First-principles data

compound	symmetry	system	theory	remark	result
B2CS	I-42d	holes	HSE06 + SOC	-	Seebeck coefficient α for a doping density of 1e+18/cm³ at 600 K 567 uV/K; Seebeck coefficient α for a doping density of 1e+19/cm³ at 600 K 370 uV/K; Seebeck coefficient α for a doping density of 1e+20/cm³ at 600 K 186 uV/K; Seebeck coefficient α for a doping density of 1e+21/cm³ at 600 K 70 uV/K
monoclinic Ag$_{6}$CuF$_{8}$	C2/m	-	DFT-r2SCAN	has imaginary modes	frequency of the most unstable phonon mode -125 cm^-1
monoclinic Au$_{2}$Ga$_{2}$S$_{3}$Se	C2	-	DFT-HSE06	-	ε$_{∞}$ 6.92; n 2.63; birefringence 0.437; sub-bandgap reflectance 0.202; electronic polarizability α$_{e}$ 28.4 Å³ per formula unit
monoclinic Mg$_{3}$N$_{4}$SnSr	Cm	-	DFT-r2SCAN	signs depend on the cell's orientation	ionic Pockels tensor component r$_{31}$^ion 4.23 pm/V; ionic Pockels tensor component r$_{53}$^ion 1.63 pm/V; ionic Pockels tensor component r$_{11}$^ion 2.37 pm/V; ionic Pockels tensor component r$_{62}$^ion -2.23 pm/V; ionic Pockels tensor component r$_{33}$^ion -1.66 pm/V; ionic Pockels tensor component r$_{21}$^ion 1.56 pm/V
monoclinic N$_{2}$SiSr	P2$_{1}$/c	-	DFT-r2SCAN	-	N a-axis RMS displacement at 298 K 0.095 Å; rms displacement of N along the b axis at 298 K 0.091 Å; u$_{rms}$ of N along c at 298 K 0.088 Å
orthorhombic F$_{6}$O$_{4}$STe$_{2}$	P2$_{1}$2$_{1}$2$_{1}$	-	DFT-r2SCAN	-	elastic constant C$_{44}$ 8.8 GPa; elastic constant C$_{55}$ 7.1 GPa; elastic constant C$_{66}$ 6.6 GPa
tetragonal Ag$_{2}$BInSe$_{4}$	I$\bar{4}$	at 300 K	DFT-r2SCAN	-	lattice contribution to the thermal conductivity 0.52 W/mK; isotopically pure lattice thermal conductivity 0.53 W/mK; lattice contribution to the thermal conductivity with 100 nm grains 0.49 W/mK; lattice thermal diffusivity (D$_{lat}$) 0.32 mm²/s; isochoric heat capacity per unit volume 1.62 MJ/(m³ K); heat-capacity-weighted relative anharmonic linewidth (% of phonon frequency) 5.5
orthorhombic Al$_{5}$Si	Cmmm	-	DFT-r2SCAN	-	plasma frequency 11.1 eV; rms Fermi velocity 1.39 ×10⁶ m/s; logarithmic average phonon frequency ω$_{log}$ 22 meV; α²F(ω)/ω-weighted RMS phonon energy 26 meV; λ⟨ω²⟩ 440 meV²; λ-weighted median phonon energy 22 meV